Within PET-OMAD-S (machine-learned potential), ordered YSe0.75S0.25 in Pm-3m, #221 is found to have a cell volume per atom of 22 Å³/atom. Within r²SCAN+rVV10, Sn2Pb2S2TeSe in Pm (-1.2% uniaxial strain along [100]) (remark: without LO-TO splitting) is found to have a maximum zone-center phonon frequency (no LO-TO splitting) of 267 cm-1.